Within harmonic transition-state theory on rev-vdW-DF2, CCHCHC* → 2 CHC* on Si-terminated NbSi2(10-12) (remark: this method missed its lab check on barriers) is found to have a log10 of the forward rate constant in s⁻¹ at 200 °C of -2.5, a log10 of the forward rate constant in s⁻¹ at 300 °C of 0.3, a log10 of the forward rate constant in s⁻¹ at 400 °C of 2.3 and a log10(k_rev/s⁻¹) at 300 °C, per site at unit coverages of -0.3. the reaction Ti(HBr)NBr3* → TiNBr3* + HBr* on N/Ti-terminated TiN(100) was studied in harmonic transition-state theory on rev-vdW-DF2 (remark: this method missed its lab check on barriers; freeing the products takes more than this barrier; only an estimate, as no saddle converged; a reactant or product has no intact minimum), where its log10 of the forward rate constant in s⁻¹ at 200 °C equals 10.6, its log10 of the forward rate constant in s⁻¹ at 300 °C equals 10.9 and its log10 of the forward rate constant in s⁻¹ at 400 °C equals 11.1. Within harmonic transition-state theory on optB88-vdW//rev-vdW-DF2, the reaction Al(CH3)2ClF* + TiF3* → Ti(CH3)F3* + Al(CH3)ClF* on Al-terminated γ-TiAl(110) (remark: the same calculation in rev-vdW-DF2 missed its lab check on barriers; the saddle is only one stage's, and another may be higher; the barrier may be too low, as DFT didn't follow the whole path; DFT didn't follow the whole path) is found to have a log10 of the forward rate constant in s⁻¹ at 200 °C, per site at unit coverages of 5.2, a log10 of the forward rate constant in s⁻¹ at 300 °C, per site at unit coverages of 6.4, a log10 of the forward rate constant in s⁻¹ at 400 °C, per site at unit coverages of 7.1 and a log10(k_rev/s⁻¹) at 300 °C, per site at unit coverages of 2.7. BH2OC(CH3)(CHC(CH3)(O))* → BHOC(CH3)(CHC(CH3)(O))* + H* on Rh(211) was studied in harmonic transition-state theory on RPBE//rev-vdW-DF2, where its log10 of the forward rate constant in s⁻¹ at 200 °C equals 10.7, its log10 of the forward rate constant in s⁻¹ at 300 °C equals 11.1, its log10 of the forward rate constant in s⁻¹ at 400 °C equals 11.4 and its log10 of the probability of reaction per surface impingement from the gas at 300 °C equals -2.7. Within harmonic transition-state theory on optB88-vdW//rev-vdW-DF2, the reaction CHCCHC* → CHCCC* + H* on Al-terminated θ-CuAl2(001) (remark: the same calculation in rev-vdW-DF2 missed its lab check on barriers; the surface itself rearranges) is found to have a log10 of the forward rate constant in s⁻¹ at 200 °C of 2.3, a log10 of the forward rate constant in s⁻¹ at 300 °C of 4.2 and a log10 of the forward rate constant in s⁻¹ at 400 °C of 5.6. Within harmonic transition-state theory on RPBE//rev-vdW-DF2, the reaction SiHF3* → SiF3* + H* on Ir(211) (remark: it probably has a faster way to split; DFT didn't follow the whole path; the reactant is unbound in this method, so this means little) is found to have a log10 of the forward rate constant in s⁻¹ at 200 °C of 2.3, a log10 of the forward rate constant in s⁻¹ at 300 °C of 3.9 and a log10 of the forward rate constant in s⁻¹ at 400 °C of 5.1. the conversion of cyclo[CH(SiI3)CHCHCHCH]* to cyclo[CH(SiI2)CHCHCHCH]* + I* over RhSi(011) (MnP prototype, Si-terminated, axes b < a < c) was studied in harmonic transition-state theory on RPBE//rev-vdW-DF2 (remark: the barrier may be too low, as DFT didn't follow the whole path), where its log10 of the forward rate constant in s⁻¹ at 200 °C equals 3.1, its log10 of the forward rate constant in s⁻¹ at 300 °C equals 4.8, its log10 of the forward rate constant in s⁻¹ at 400 °C equals 6.0, its log10(k_rev/s⁻¹) at 300 °C, per site at unit coverages equals -8.1 and its log10 of the probability of reaction per surface impingement from the gas at 300 °C equals -15.1. the reaction (MeCp)* + O* → cyclo[C(CH2)CHCHCHCH]* + OH* on Ru(0001) was studied in harmonic transition-state theory on optB88-vdW//rev-vdW-DF2 (remark: the same calculation in rev-vdW-DF2 missed its lab check on barriers), where its log10 of the forward rate constant in s⁻¹ at 200 °C, per site at unit coverages equals -0.1, its log10 of the forward rate constant in s⁻¹ at 300 °C, per site at unit coverages equals 2.1, its log10 of the forward rate constant in s⁻¹ at 400 °C, per site at unit coverages equals 3.7 and its log10(k_rev/s⁻¹) at 300 °C, per site at unit coverages equals 3.8. Within harmonic transition-state theory on r2SCAN+rVV10//rev-vdW-DF2, CH3N(CH3)CH2CH2NCH3* → CH3N(CH3)CH2CHNCH3* + H* on the Si-terminated CoSi2(111) surface (remark: the same calculation in rev-vdW-DF2 missed its lab check on barriers) is found to have a log10 of the forward rate constant in s⁻¹ at 200 °C of 5.1, a log10 of the forward rate constant in s⁻¹ at 300 °C of 6.6, a log10 of the forward rate constant in s⁻¹ at 400 °C of 7.7 and a log10(k_rev/s⁻¹) at 300 °C, per site at unit coverages of 5.6. the dissociation of adsorbed CH2C(C)CH2 to adsorbed CH2CC and CH2 on N-terminated ε-TaN(10-11) was studied in harmonic transition-state theory on rev-vdW-DF2 (remark: this method missed its lab check on barriers), where its log10 of the forward rate constant in s⁻¹ at 200 °C equals -1.4, its log10 of the forward rate constant in s⁻¹ at 300 °C equals 1.2, its log10 of the forward rate constant in s⁻¹ at 400 °C equals 3.1 and its log10(k_rev/s⁻¹) at 300 °C, per site at unit coverages equals -7.2. *Al(C2H5)2(CH3O) → *Al(C2H5)(CH3O) + *C2H5 on the Al-terminated (110) facet of Al3Ta was studied in harmonic transition-state theory on rev-vdW-DF2 (remark: this method missed its lab check on barriers; an earlier saddle may be higher; no saddle, and the path may rise further), where its log10 of the forward rate constant in s⁻¹ at 200 °C equals 12.3, its log10 of the forward rate constant in s⁻¹ at 300 °C equals 12.7, its log10 of the forward rate constant in s⁻¹ at 400 °C equals 13.0, its log10(k_rev/s⁻¹) at 300 °C, per site at unit coverages equals 13.1 and its log10 of the probability of reaction per surface impingement from the gas at 300 °C equals 0.0. Within harmonic transition-state theory on r2SCAN+rVV10//rev-vdW-DF2, the reaction Mo(PhEt)* → Mo* + PhEt* on Mo(110) (PhEt: ethylbenzene) (remark: the same calculation in rev-vdW-DF2 missed its lab check on barriers) is found to have a log10 of the forward rate constant in s⁻¹ at 200 °C of 7.4, a log10 of the forward rate constant in s⁻¹ at 300 °C of 8.4, a log10 of the forward rate constant in s⁻¹ at 400 °C of 9.1 and a log10(k_rev/s⁻¹) at 300 °C, per site at unit coverages of 8.1. Within harmonic transition-state theory on optB88-vdW//rev-vdW-DF2, the surface reaction SiCH3* + H* → CH4* + Si* on the Ni/Si-terminated NiSi(111) surface (remark: the same calculation in rev-vdW-DF2 missed its lab check on barriers) is found to have a log10 of the forward rate constant in s⁻¹ at 200 °C, per site at unit coverages of -11.2, a log10 of the forward rate constant in s⁻¹ at 300 °C, per site at unit coverages of -7.0, a log10 of the forward rate constant in s⁻¹ at 400 °C, per site at unit coverages of -4.1 and a log10(k_rev/s⁻¹) at 300 °C, per site at unit coverages of -3.5. Within harmonic transition-state theory on r2SCAN+rVV10//rev-vdW-DF2, SiBr2CH3* → SiBrCH3* + Br* on Si-terminated HfSi(210) (b < c < a) (remark: the same calculation in rev-vdW-DF2 missed its lab check on barriers) is found to have a log10 of the forward rate constant in s⁻¹ at 200 °C of 11.8, a log10 of the forward rate constant in s⁻¹ at 300 °C of 12.0, a log10 of the forward rate constant in s⁻¹ at 400 °C of 12.1 and a log10(k_rev/s⁻¹) at 300 °C, per site at unit coverages of 9.8. Within harmonic transition-state theory on RPBE//rev-vdW-DF2, the reaction Ir(C2H4)2(Cp)* → Ir(C2H4)2* + (Cp)* on Al/Ir-terminated IrAl(110) (remark: the path may rise further; a lower path, on which other bonds change too, may exist; only an estimate, as no saddle converged; the reactant is unbound in this method, so this means little) is found to have a log10 of the forward rate constant in s⁻¹ at 200 °C of -11.3, a log10 of the forward rate constant in s⁻¹ at 300 °C of -7.3 and a log10 of the forward rate constant in s⁻¹ at 400 °C of -4.4. Within harmonic transition-state theory on r2SCAN+rVV10//rev-vdW-DF2, AlClF2(ads) → AlF2(ads) + Cl(ads) on RhAl(110) with mixed Al/Rh termination (remark: the same calculation in rev-vdW-DF2 missed its lab check on barriers) is found to have a log10 of the forward rate constant in s⁻¹ at 200 °C of 10.5, a log10 of the forward rate constant in s⁻¹ at 300 °C of 10.9, a log10 of the forward rate constant in s⁻¹ at 400 °C of 11.1, a log10(k_rev/s⁻¹) at 300 °C, per site at unit coverages of 9.6 and a log10 of the probability of reaction per surface impingement from the gas at 300 °C of 0.0.